{"compound": "LuTlSe2", "space_group": "R-3m", "system": "neutral Cu interstitial, vs. pure elements, 28 atoms/cell", "method": "r2SCAN", "defect formation energy [eV]": 2.1}
{"compound": "NaSb", "space_group": "P21/c", "system": "neutral O interstitial, 32-atom cell, Sb-rich", "method": "SevenNet-0 (machine-learned potential)", "defect formation energy [eV]": -2.1}
{"compound": "HgZnS2", "space_group": "P3m1", "system": "neutral S self-interstitial, vs. pure elements, 36 atoms/cell", "method": "MACE-MPA-0+D3(BJ) (machine-learned potential)", "defect formation energy [eV]": 1.0}
{"compound": "WMoSe4", "space_group": "Pmma", "system": "neutral Mo on the Se site (next to 2 Mo and 1 W), vs. pure elements, 24 atoms/cell", "method": "MACE-MPA-0 (machine-learned potential)", "remark": "doubtful: it includes the strain energy of another functional's geometry", "defect formation energy [eV]": 4.3}
{"compound": "gallium(II) sulfide", "system": "neutral S on the Ga site in a sheet, Ga-rich environment, 36 atoms per supercell", "method": "SevenNet-l3i5 (machine-learned potential)", "defect formation energy [eV]": 4.0}
{"compound": "Pt8Ge3Si5", "space_group": "Cm", "system": "neutral Ge on the Si site (next to 1 Ge, 6 Pt and 1 Si), vs. pure elements, 32 atoms/cell", "method": "PET-OMAD-S (machine-learned potential)", "defect formation energy [eV]": 0.4}
{"compound": "Y2Sc2Si3", "space_group": "P-6m2", "system": "neutral Si interstitial, 28-atom cell, from the pure elements", "method": "PBEsol", "defect formation energy [eV]": -1.2}
{"compound": "zircon-type BNbO4", "system": "neutral vacant O site, vs. pure elements, 36 atoms/cell", "method": "PBE", "defect formation energy [eV]": 5.0}
{"compound": "TiSiN2O", "space_group": "Cc", "system": "neutral N vacancy (next to 2 Si and 1 Ti), 30-atom cell, from the pure elements", "method": "PBE", "defect formation energy [eV]": 4.2}
{"compound": "ZrSiC2", "space_group": "R3m", "system": "neutral Zr on the Si site, vs. pure elements, 28 atoms/cell", "method": "LDA", "remark": "doubtful: it includes the strain energy of another functional's geometry", "defect formation energy [eV]": -0.4}
{"compound": "LiTa2S4", "system": "neutral Ta vacancy in a sheet, 28-atom cell, from the pure elements", "method": "PET-MAD-S 1.6 (machine-learned potential)", "defect formation energy [eV]": 4.9}
{"compound": "GaVC2", "space_group": "R3m", "system": "neutral vanadium on the Ga site, vs. pure elements, 28 atoms/cell", "method": "PBEsol", "remark": "doubtful", "defect formation energy [eV]": -0.6}
{"compound": "KMo3Se3", "space_group": "P6_3/m", "system": "neutral vacant Mo site, vs. pure elements, 28 atoms/cell", "method": "vdW-DF-cx", "remark": "doubtful: it includes the strain energy of another functional's geometry", "defect formation energy [eV]": 2.3}
{"compound": "TaWSSe3", "space_group": "P3m1", "system": "neutral S interstitial, 24-atom cell, from the pure elements", "method": "rVV10", "defect formation energy [eV]": 1.8}
{"compound": "HfTiSe4", "space_group": "P-3m1", "system": "neutral vacant Se site (next to 3 Ti), vs. pure elements, 24 atoms/cell", "method": "r²SCAN+D3(BJ)", "defect formation energy [eV]": 2.9}
{"compound": "CsScBr2Cl", "space_group": "Cmmm", "system": "neutral Cs vacancy, under +2.25% of biaxial strain in the (110) plane, 30-atom cell, from the pure elements", "method": "MACE-MPA-0 (machine-learned potential)", "defect formation energy [eV]": 0.7}